Simulation summary

rock-salt KCl (Fm-3m), at 2 gigapascals | DFT (PBEsol) | hole effective mass (harmonic mean over directions) 1.402 m0 | Voigt–Reuss–Hill shear modulus 11.57 GPa | Young's modulus E in the Hill approximation 30.54 GPa | stiffness matrix element C11 67.67 GPa | stiffness matrix element C12 8.44 GPa; vs experiment: KCl (Fm-3m) at ambient pressure: Young's modulus = 24 GPa (single crystal, 298 K, forged); KCl (cubic, Fm-3m) at ambient pressure: C12 = 6.9 GPa (single crystal, 298 K, adiabatic); KCl (rock salt, Fm-3m) at ambient pressure: shear modulus = 9.59 GPa (single crystal, 298 K, Hill average of single-crystal elastic constants, ultrasonic pulse); KCl (sylvite, Fm-3m) at ambient pressure: C11 = 40.95 GPa (single crystal, 298 K)
rhombohedral Cu1 O2 Rh1 (R-3m), at the lattice parameters of CuAlO2 | DFT (PBEsol) (remark: doubtful) | hole effective mass (harmonic mean over directions) 2.096 m0
ilmenite CdTiO3 (R-3) | DFT (PBEsol) (remark: doubtful) | hole effective mass (harmonic mean over directions) 1.430 m0
trigonal La1 O3 Y1 (P3m1), at 1.5 gigapascals | WC (remark: doubtful) | hole effective mass (harmonic mean over directions) 1.126 m0
trigonal C2 Hf1 Si1 (P3m1) | DFT (PBE) | hole effective mass (harmonic mean over directions) 0.891 m0
GaBP2 (P3m1) | DFT (PBE) | hole effective mass (harmonic mean over directions) 0.326 m0 | Voigt–Reuss–Hill shear modulus 79.35 GPa | Young's modulus E in the Hill approximation 189.5 GPa | stiffness matrix element C11 204.4 GPa | stiffness matrix element C12 47.58 GPa
rhombohedral BaTiO3 (R3m) | DFT (PBEsol) (remark: doubtful) | hole effective mass (harmonic mean over directions) 1.194 m0
c-BN, uniaxial strain ∥ [110]: +2.4% | WC | hole effective mass (harmonic mean over directions) 0.552 m0
rutile SnO2 (P42/mnm), at 8 GPa | DFT (PBEsol) | hole effective mass (harmonic mean over directions) 1.335 m0
cubic As1 Li2 Na1 (Fm-3m) | r2SCAN meta-GGA | hole effective mass (harmonic mean over directions) 0.321 m0 | Voigt–Reuss–Hill shear modulus 27.72 GPa | Young's modulus E in the Hill approximation 66.48 GPa | stiffness matrix element C11 66.43 GPa | stiffness matrix element C12 22.00 GPa
tetragonal ordered In0.25Ga0.5Al0.25P (P-4m2) | PBE+D3 | hole effective mass (harmonic mean over directions) 0.227 m0
orthorhombic Al1 B2 N3 (Cmc2_1) | DFT-LDA | hole effective mass (harmonic mean over directions) 0.701 m0 | alloy formation enthalpy from the P63mc parent compounds AlN and BN 152.7 meV atom⁻¹
B1 CaS, uniaxially strained by +2.4% along [001], zero transverse strain | DFT (PBEsol) | hole effective mass (harmonic mean over directions) 0.481 m0 | strain energy per atom 5.007 meV atom⁻¹ | uniaxial stress (+ tensile, − compressive) 2.865 GPa
cubic SrF2 (Fm-3m), at 20 gigapascals | DFT (PBE) (remark: doubtful) | hole effective mass (harmonic mean over directions) 2.941 m0
rhombohedral K1 La1 S2 (R-3m) | PBEsol+D3(BJ) | hole effective mass (harmonic mean over directions) 0.765 m0
Li2CN2 (I4/mmm), -1% uniaxial strain along [001] | DFT (PBEsol) | hole effective mass (harmonic mean over directions) 1.106 m0 | Voigt–Reuss–Hill shear modulus 14.10 GPa | Young's modulus E in the Hill approximation 38.81 GPa | stiffness matrix element C11 64.02 GPa | stiffness matrix element C12 32.16 GPa
alpha-BeSO4, -2.4% (001) biaxial strain | DFT (PBEsol) (remark: doubtful) | hole effective mass (harmonic mean over directions) 4.058 m0
rhombohedral ordered AlSb0.75As0.25 (R3m) | DFT (PBEsol) | hole effective mass (harmonic mean over directions) 0.180 m0 | Voigt–Reuss–Hill shear modulus 30.40 GPa | Young's modulus E in the Hill approximation 77.42 GPa | stiffness matrix element C11 102.0 GPa | stiffness matrix element C12 35.98 GPa
rock-salt NaF, at 1.5 gigapascals | mBJ (remark: doubtful) | hole effective mass (harmonic mean over directions) 4.211 m0
cubic ZnSe, uniaxial strain ∥ [001]: +1% | DFT-LDA | hole effective mass (harmonic mean over directions) 0.198 m0; vs experiment: unstrained ZnSe (zincblende, F-43m): hole mass = 0.6 m_e
T2-MgAl2C2 | mBJ | hole effective mass (harmonic mean over directions) 0.651 m0
ZB InP, at 4 gigapascals | DFT (PBE) | hole effective mass (harmonic mean over directions) 0.140 m0; vs experiment: InP (F-43m) at ambient pressure: hole mass = 0.56 m_e (300 K)
MgO (Fm-3m), +3% shear strain between [001] and [110] | PBE+D4 | hole effective mass (harmonic mean over directions) 0.879 m0 | strain energy per atom 3.864 meV atom⁻¹ | shear component of the stress tensor 4.413 GPa
antifluorite Rb2Se (Fm-3m), at 2 gigapascals | PBE+D3 (remark: doubtful) | hole effective mass (harmonic mean over directions) 2.077 m0